## Lu2CBr2 (space group P-3m1, #164)
HSE06 results
calculated band gap Eg: 1.6 eV

## Er2Mg2Ru (space group I4/mmm, #139)
r2SCAN results
formation energy: -0.3 eV/atom

## BaCa5 (space group P-62m)
r2SCAN results
density ρ: 2.01 g/cm³

## PrPdZn (space group P-62m, #189)
r2SCAN results
plasma frequency ωp: 3.62 eV
Fermi velocity vF (rms): 4.05 ×10⁵ m/s
λ × ρ0: 16.4 ×10⁻¹⁶ Ω m²
lowest free-carrier plasma energy: 3.11 eV
largest intraband plasma frequency: 4.46 eV
resistivity scaling figure of merit ρλ for the best axis: 11.0 ×10⁻¹⁶ Ω m²